First-principles data

Be2Zn5S4Se3 (space group R3m); HSE06; lattice constant a: 3.793 Å; lattice constant c: 65.46 Å; density: 4.338 g/cm³; mean distance to the nearest neighbour: 2.287 Å
C4H4I2HgN2 (space group C2/c); HSE06+D3(BJ) (remark: without LO-TO splitting); highest zone-center phonon frequency: 3233 cm-1
In4MgS3 (space group P2/c); r2SCAN; calculated band gap: 0.00 eV
Ta2Nb2Ru5Co (space group Cm), Cm order with 60% unlike pairs; HSE06 (remark: doubtful: it includes the strain energy of another functional's geometry); energy relative to the Cm order with 80% unlike pairs: 0.356 meV/atom
Cs3InF4 (space group R3m); PBE0; calculated smallest direct gap: 5.250 eV
NbTaCo3Ir (space group R3m); MACE-MPA-0 (machine-learned potential); volume: 13.6 Å³/atom
ScPbIO6 (space group P312); PBEsol; elastic Debye temperature: 339.9 K
BePbSn2As4 (space group I-4); MS-PBEl (remark: doubtful: it includes the strain energy of another functional's geometry); formation energy: 0.03 eV/atom